aqueous hydrolysis of Si(OCH2CH3)3-OCH2CH3 at the Si–O linkage, 3 further explicit waters, in pure water, associative path | ωB97M-V/SMD//B3LYP-D4 (remark: this method missed its lab check) | ΔG of the reactant complex vs. separated reactants (25 °C): 13.6 kJ mol⁻¹ | free energy of activation from the separated reactants to the first transition state at 25 °C (Si–O bond formation with 3 hydrogen transfers): 99.5 kJ mol⁻¹ | Gibbs energy change from the separated reactants to the first intermediate (adduct) at 25 °C: 51.6 kJ mol⁻¹ | ΔG of the second intermediate vs. separated reactants (adduct, 25 °C): 101.2 kJ mol⁻¹ | Gibbs free energy change from the separated reactants to the product complex at 25 °C: 4.7 kJ mol⁻¹
aqueous-phase Si–H scission of SiH3-H by the HF2⁻ ion, 3 further explicit waters, etchant at 1 mol/L, associative path | ωB97M-V/SMD//B3LYP-D4 (remark: this method missed its lab check) | ΔG of the reactant complex vs. separated reactants (25 °C): 24.8 kJ mol⁻¹ | free energy of activation from the separated reactants to the first transition state at 25 °C (Si–F bond formation with 2 hydrogen transfers): 69.5 kJ mol⁻¹ | ΔG(INT) vs. separated reactants (adduct, 25 °C): 62.6 kJ mol⁻¹ | ΔG_TS2 (Si-H breaking + H transfer, T = 25 °C, relative to the free reactants): 68.3 kJ mol⁻¹ | Gibbs free energy change from the separated reactants to the product complex at 25 °C: -66.6 kJ mol⁻¹
reaction of H2SO4 with Sn(OH)3–OSn(OH)3 (model compound for SnO2) that cleaves the Sn–O linkage in aqueous solution, 3 further explicit waters, etchant at 1 mol/L, its parts already together, a path on which the metal first binds the new group | ωB97M-V/SMD//B3LYP-D4 (remark: this method missed its lab check; includes the metal's uptake of water; the metal may hold too few waters; forms with a further bridge, which can be much lower, were left out) | ΔG of the reactant complex vs. separated reactants (25 °C): -102.5 kJ mol⁻¹ | relative Gibbs energy of TS1 (Sn-O formation, 25 °C, separated reactants taken as zero): -84.0 kJ mol⁻¹ | Gibbs free energy of the first intermediate (bond intact, new non-water ligand on the metal) relative to the separated reactants at 25 °C: -142.0 kJ mol⁻¹ | Gibbs energy of the 2nd intermediate with respect to the infinitely separated reactants at 25 °C (bond retained, new group other than water coordinated to the metal): -91.0 kJ mol⁻¹ | ΔG‡ for Sn-O bond cleavage via TS3 measured from the separated reactants at 25 °C: -88.1 kJ mol⁻¹ | Gibbs free energy change from the separated reactants to the product complex at 25 °C: -93.4 kJ mol⁻¹
Si–H bond oxidation in Si(OH)3-H by aqueous HO2⁻, 3 further explicit waters, etchant at 1 mol/L, multistep oxidation | ωB97M-V/C-PCM//B3LYP-D4 (remark: this method missed its lab check) | ΔG of the reactant complex vs. separated reactants (25 °C): -16.3 kJ mol⁻¹ | relative Gibbs energy of TS1 (Si-O formation, 25 °C, separated reactants taken as zero): 13.3 kJ mol⁻¹ | ΔG(INT) vs. separated reactants (adduct, 25 °C): -2.6 kJ mol⁻¹ | Gibbs free energy change from the separated reactants to the product complex at 25 °C: -453.9 kJ mol⁻¹
In–As bond scission in In(OH)2(H2O)-AsH2, a molecular model of InAs, via acidic hydrolysis with H3O⁺ in water, 3 further explicit waters, etchant at 1 mol/L, hydrolysis | PBE0-D3(BJ)/SMD//B3LYP-D4 (remark: this method missed its lab check; includes the metal's uptake of water; the metal may hold too few waters) | ΔG of the reactant complex vs. separated reactants (25 °C): -38.1 kJ mol⁻¹ | Gibbs energy of the first transition state relative to the separated reactants (3 H transfers, 25 °C): 48.6 kJ/mol | Gibbs free energy of the intermediate (bond intact, no new ligand other than water on the metal) relative to the separated reactants at 25 °C: 10.0 kJ mol⁻¹ | free energy of the second transition state (In–As bond breaking) relative to the isolated reactants at 25 °C: 36.9 kJ mol⁻¹ | Gibbs free energy change from the separated reactants to the product complex at 25 °C: 25.0 kJ mol⁻¹
combined attack of H3PO4(aq) and H3O⁺(aq) that cleaves the Si–N bond in silicon nitride modeled as the cluster Si(OH)3-NH2, 3 further explicit waters, etchant at 1 mol/L, its parts already together, associative path | ωB97M-V/SMD//B3LYP-D4 (remark: this method missed its lab check) | ΔG of the reactant complex vs. separated reactants (25 °C): -15.7 kJ mol⁻¹ | relative Gibbs energy of TS1 (Si-O formation, 25 °C, separated reactants taken as zero): -11.3 kJ mol⁻¹ | ΔG(INT) vs. separated reactants (adduct, 25 °C): -42.2 kJ mol⁻¹ | Gibbs energy of the Si–N cleavage/H-transfer transition state TS2 at 25 °C relative to the reactants at infinite separation: -18.8 kJ mol⁻¹ | Gibbs free energy change from the separated reactants to the product complex at 25 °C: -92.1 kJ mol⁻¹
aqueous cleavage of the Si-Ge bond of Si(OSiH3)2(GeH3)-GeH3 (a cluster model of SiGe under its native oxide) by water, 3 further explicit waters, in pure water, direct path with no adduct | PBE0-D3(BJ)/SMD//B3LYP-D4 (remark: this method missed its lab check) | ΔG of the reactant complex vs. separated reactants (25 °C): 24.2 kJ mol⁻¹ | free energy of activation for the first step (Si–O bond formation with Si–Ge bond scission and H transfer) measured from the separated reactants at 25 °C: 76.8 kJ mol⁻¹ | ΔG(separated reactants → intermediate) at 25 °C, with the bond cleaved and a new substituent on the central atom: 45.7 kJ mol⁻¹ | Gibbs free energy change from the separated reactants to the product complex at 25 °C: -70.2 kJ mol⁻¹
HF2⁻ attack on an Y(OH)2(H2O)-OY(OH)2(H2O) cluster representing Y2O3 with Y–O bond rupture in aqueous medium, 3 further explicit waters, etchant at 1 mol/L, a path on which the metal first binds the new group | ωB97M-V/SMD//B3LYP-D4 (remark: this method missed its lab check; includes the metal's uptake of water; the metal may hold too few waters; forms with a further bridge, which can be much lower, were left out) | ΔG of the reactant complex vs. separated reactants (25 °C): -61.3 kJ mol⁻¹ | relative Gibbs energy of TS1 (Y-F formation, 25 °C, separated reactants taken as zero): -45.2 kJ mol⁻¹ | Gibbs free energy of the first intermediate (bond intact, new non-water ligand on the metal) relative to the separated reactants at 25 °C: -109.5 kJ mol⁻¹ | Gibbs free energy change ΔG on going from the separated reactants to the second TS (Y–F bond formation) at 25 °C: -69.2 kJ mol⁻¹ | Gibbs energy of the 2nd intermediate with respect to the infinitely separated reactants at 25 °C (bond retained, new group other than water coordinated to the metal): -129.7 kJ mol⁻¹ | ΔG‡ for Y-O bond cleavage via TS3 measured from the separated reactants at 25 °C: -84.9 kJ mol⁻¹